With LAK on r²SCAN geometries, we obtain for an O atom (bonded to 2 In, 1 Ga and 1 Zn; 2.83 Å from the defect) at an O vacancy holding two H (charge 0; as two H on metals; the missing O was bonded to 2 In and 1 Zn; nearest metals In at 2.1 Å, In at 2.1 Å, Zn at 2.2 Å, In at 3.2 Å and Zn at 3.2 Å) in amorphous InGaZnO_x (In/Ga/Zn molar ratio 5/1/3) (remark: such values missed their lab check; a learned potential made the glass) a ¹⁷O QCC (C_Q) of 2.60 MHz.
Calculations on an O atom (bonded to 3 In and 1 Zn at 2.10 to 2.36 Å) in amorphous In-Zn oxide (In:Zn = 2:1) (defect-free, quenched sample 2) with HSE06 on r²SCAN geometries (remark: such values missed their lab check; a learned potential made the glass) yield a ¹⁷O QCC (C_Q) of 2.40 MHz.
With r²SCAN, we obtain for an O atom (bonded to 1 In and 3 Zn at 1.93 to 2.26 Å) in amorphous In-Zn-O with In:Zn = 1:3 (no defects, quench #1) (remark: such values missed their lab check; a learned potential made the glass) a ¹⁷O QCC (C_Q) of 3.15 MHz and a quadrupolar asymmetry of 0.62.
Calculations on an O atom (bonded to 1 In and 3 Zn; 2.71 Å from the defect) at an O vacancy holding two H (charge 0; as two H on metals; the missing O was bonded to 2 In, 1 Ga and 1 Zn; nearest metals Ga at 1.8 Å, In at 2.2 Å, In at 2.3 Å, Zn at 2.3 Å and In at 3.6 Å) in a-InGaZnO4 model prepared by cooling at 270 K/ps with r²SCAN (remark: such values missed their lab check; a learned potential made the glass) yield a ¹⁷O QCC (C_Q) of 3.01 MHz and a quadrupolar asymmetry of 0.23.
With r²SCAN, we obtain for an O atom (bonded to 1 In, 1 Ga and 1 Zn at 1.83 to 2.30 Å) in amorphous InGaZnO_x (In/Ga/Zn molar ratio 3/1/2) (no defects, quench #6) (remark: such values missed their lab check; a learned potential made the glass) a ¹⁷O QCC (C_Q) of 2.72 MHz and a quadrupolar asymmetry of 0.84.
Calculations on an O atom (bonded to 2 In and 2 Zn; 3.21 Å from the defect) at interstitial H (charge +1; as a hydroxyl; nearest metals Zn at 2.5 Å, In at 2.6 Å, Ga at 2.7 Å, In at 2.8 Å and Zn at 2.9 Å) in amorphous InGaZnO_x (In/Ga/Zn molar ratio 1/1/4) with r²SCAN (remark: such values missed their lab check; a learned potential made the glass) yield a ¹⁷O QCC (C_Q) of -1.68 MHz and a quadrupolar asymmetry of 0.88.
Calculations on an O atom (bonded to 1 Ga and 3 Zn; 3.26 Å from the defect) at interstitial H (charge +1; as a hydroxyl; nearest metals Zn at 2.3 Å, Zn at 2.5 Å, Ga at 2.5 Å, In at 2.9 Å and Ga at 3.0 Å) in amorphous InGaZnO_x (In/Ga/Zn molar ratio 1/1/2) with r²SCAN (remark: such values missed their lab check; a learned potential made the glass) yield a ¹⁷O QCC (C_Q) of 2.66 MHz and a quadrupolar asymmetry of 0.49.
Calculations on an O atom (bonded to 3 Ga; 3.14 Å from the defect) at interstitial H (charge -1; as H on metal; nearest metals Ga at 1.6 Å, Zn at 1.8 Å, Ga at 2.9 Å, Ga at 3.2 Å and Zn at 3.2 Å) in amorphous Ga-Zn oxide (Ga:Zn = 2:1) with HSE06 on r²SCAN geometries (remark: such values missed their lab check; a learned potential made the glass; usually not the lowest form at this charge; includes a lasting rearrangement of the glass) yield a ¹⁷O QCC (C_Q) of 5.28 MHz.
With r²SCAN, we obtain for an O atom (bonded to 2 In and 1 Zn; 2.03 Å from the defect) at interstitial H (charge -1; as a hydroxyl; nearest metals Zn at 2.4 Å, Ga at 2.5 Å, Zn at 2.6 Å, In at 2.8 Å and In at 3.0 Å) in amorphous InGaZnO_x (In/Ga/Zn molar ratio 5/1/6) (remark: such values missed their lab check; a learned potential made the glass; it may ionize in a larger cell; metals trap two of the electrons, and in HSE06 such forms are almost never as stable as charge +1) a ¹⁷O QCC (C_Q) of 4.02 MHz and a quadrupolar asymmetry of 0.48.
With r²SCAN, we obtain for an O atom (bonded to 3 In and 1 Zn; 2.68 Å from the defect) at an O vacancy (charge +2; the missing O was bonded to 4 In; nearest metals In at 2.1 Å, In at 2.2 Å, In at 2.4 Å, In at 2.8 Å and Zn at 3.0 Å) in amorphous In-Zn-O with In:Zn = 1:2 (remark: such values missed their lab check; a learned potential made the glass; includes a lasting rearrangement of the glass; the sign means little, as η is near 1) a ¹⁷O QCC (C_Q) of -3.05 MHz and a quadrupolar asymmetry of 0.99.
Calculations on an O atom (bonded to 1 In and 2 Ga; 2.16 Å from the defect) at interstitial H (charge -1; as a hydroxyl; nearest metals Ga at 2.4 Å, In at 2.6 Å, In at 2.7 Å, In at 3.2 Å and In at 3.2 Å) in amorphous InGaZnO_x (In/Ga/Zn molar ratio 2/2/1) with LAK on r²SCAN geometries (remark: such values missed their lab check; a learned potential made the glass; metals trap two of the electrons, and in HSE06 such forms are almost never as stable as charge +1; includes a lasting rearrangement of the glass) yield a ¹⁷O QCC (C_Q) of 4.07 MHz.
With LAK on r²SCAN geometries, we obtain for an O atom (bonded to 1 In, 1 Ga and 2 Zn; 3.06 Å from the defect) at interstitial H (charge -1; as H on metal; nearest metals Ga at 1.5 Å, Zn at 2.6 Å, Ga at 3.0 Å, Ga at 3.0 Å and Ga at 3.1 Å) in amorphous InGaZnO_x (In/Ga/Zn molar ratio 1/3/2) (remark: such values missed their lab check; a learned potential made the glass; usually not the lowest form at this charge; the sign means little, as η is near 1) a ¹⁷O QCC (C_Q) of -2.43 MHz.
Calculations on an O atom (bonded to 3 In and 1 Zn at 2.01 to 2.20 Å) in amorphous InGaZnO_x (In/Ga/Zn molar ratio 2/1/2) (no defects, quench #3) with HSE06 on r²SCAN geometries (remark: such values missed their lab check; a learned potential made the glass; the sign means little, as η is near 1) yield a ¹⁷O QCC (C_Q) of -1.46 MHz.
Calculations on an O atom (bonded to 1 In, 2 Ga and 1 Zn at 1.89 to 2.21 Å) in amorphous InGaZnO_x (In/Ga/Zn molar ratio 3/1/1) (no defects, quench #4) with r²SCAN with semicore states (remark: such values missed their lab check; a learned potential made the glass) yield a ¹⁷O QCC (C_Q) of -3.16 MHz.
Calculations on an O atom (bonded to 2 In, 1 Ga and 1 Zn; to 1 In, 1 Ga and 1 Zn without the defect; 3.88 Å from the defect) at interstitial H (charge -1; as H on metal; nearest metals In at 1.8 Å, Ga at 2.4 Å, In at 2.6 Å, In at 3.2 Å and Zn at 3.4 Å) in amorphous InGaZnO_x (In/Ga/Zn molar ratio 2/1/1) with LAK on r²SCAN geometries (remark: such values missed their lab check; a learned potential made the glass; usually not the lowest form at this charge; includes a lasting rearrangement of the glass) yield a ¹⁷O QCC (C_Q) of 1.59 MHz.
Calculations on an O atom (bonded to 2 Ga and 1 Zn at 1.90 to 1.96 Å) in amorphous InGaZnO_x (In/Ga/Zn molar ratio 1/2/1) (no defects, quench #1) with r²SCAN with semicore states (remark: such values missed their lab check; a learned potential made the glass) yield a ¹⁷O QCC (C_Q) of -5.32 MHz.